Simulation summary

| formula | symmetry | case | method | remark | energy of substitution [eV] |
|---|---|---|---|---|---|
| Au1 Ge1 Na1 | Imm2 | zinc incorporated on the gold sublattice, substituted fraction x = 1/8 | HSE06 | - | 0.3 |
| Ag2 Be1 S4 Sn1 | I-42m | gallium incorporated on the tin sublattice, substituted fraction x = 1/4 | PBEsol | - | -0.5 |
| K1 Na1 O6 Ru2 | C2/c | barium incorporated on the potassium sublattice, substituted fraction x = 1/4 | PET-OMat-S (machine-learned potential) | not the ground state | -2.2 |
| In1 La1 Ni1 | P31m | cadmium incorporated on the indium sublattice, substituted fraction x = 1/9 | r2SCAN+SOC | doubtful: it includes the strain energy of another functional's geometry | 0.5 |
| C7 Hf4 Nb2 Ti1 | Imm2 | germanium incorporated on the carbon sublattice (site 3 of 7), substituted fraction x = 1/14 | r2SCAN+SOC | doubtful: it includes the strain energy of another functional's geometry | 3.1 |
| Al4 Ca2 Ga3 Zn1 | P-4m2 | tin incorporated on the gallium sublattice (4-fold site), substituted fraction x = 1/12 | PBEsol | - | 0.5 |
| In1 N6 Sc2 Y3 | Cm | titanium incorporated on the yttrium sublattice (site 2 of 3), substituted fraction x = 1/6 | HSE06 | doubtful: it includes the strain energy of another functional's geometry | 0.8 |
| B2 cobalt monosilicide | - | rhenium incorporated on the cobalt sublattice, substituted fraction x = 1/16 | MACE-MPA-0 (machine-learned potential) | - | 0.8 |
| CaCuSn | Pnma | In substituting for Sn, 1 in 8 | HSE06 | - | 0.4 |
| Bi3 O7 Ta1 | C222<sub>1</sub> | tungsten incorporated on the tantalum sublattice, substituted fraction x = 1/4 | PBEsol | - | 3.3 |
| Y3CuO6 | P-1 | Er substituting for Y (6-fold site), 1 in 9 | MACE-MPA-0 (machine-learned potential) | - | -0.1 |
| Ge3 Hf3 Zr2 | P6<sub>3</sub>/mcm | indium incorporated on the germanium sublattice, substituted fraction x = 1/12 | PBEsol | - | 1.7 |
| FeGe2 | I4/mcm | Ta substituting for Ge, 1 in 16 | r2SCAN+rVV10 | - | -0.1 |
| Ni2SiO4 | Fd-3m | Ag substituting for Ni, 1 in 8 | r2SCAN | - | 3.5 |
| B2 nickel monoaluminide | Pm-3m | indium incorporated on the nickel sublattice, substituted fraction x = 1/16 | PBEsol | doubtful | 3.0 |
| Br1 Cl1 O2 Tl2 | Pmm2 | selenium incorporated on the bromine sublattice, substituted fraction x = 1/4 | SevenNet-0 (machine-learned potential) | doubtful: it includes the strain energy of another functional's geometry | 1.4 |
| L12-ordered Fe<sub>3</sub>Pt | - | antimony incorporated on the iron sublattice, substituted fraction x = 1/24 | HSE06 | doubtful: the cells may differ in a second way, such as a distortion that only some of them made, so their differences needn't come from the stated change | -1.0 |
| Al1 B2 P3 | P3m1 | selenium incorporated on the phosphorus sublattice (site 4 of 6), substituted fraction x = 1/18 | vdW-DF-C09 | doubtful: it includes the strain energy of another functional's geometry | 0.6 |
| L10 VIr | - | niobium incorporated on the vanadium sublattice, substituted fraction x = 1/16 | HSE06 | - | -0.2 |
| AuCu2GaTe4 | I-42m | Cd substituting for Ga, 1 in 4 | PBEsol | - | 0.5 |
| 2Ha-tantalum(IV) selenide | - | ruthenium incorporated on the tantalum sublattice, substituted fraction x = 1/8 | LDA | doubtful: it includes the strain energy of another functional's geometry | 0.6 |
| zinc tin antimonide | I-42d | magnesium incorporated on the zinc sublattice, substituted fraction x = 1/10 | PBEsol | - | -0.3 |
| B2 PdCu | Pm-3m | cadmium incorporated on the copper sublattice, substituted fraction x = 1/16 | PBEsol+SOC | - | -0.6 |
| Cd1 Pb4 Te5 | C2/m | aluminum incorporated on the lead sublattice (site 2 of 2), substituted fraction x = 1/12 | HSE06 | doubtful: it includes the strain energy of another functional's geometry | 0.8 |